| crystal | symmetry | functional | χ (semilocal DFT) [eV] | ionization energy (IE) calculated with a semilocal XC functional [eV] |
|---|---|---|---|---|
| (0001) KPt2S3 surface | P-3m1 | r²SCAN+rVV10 | 2.00 | 3.47 |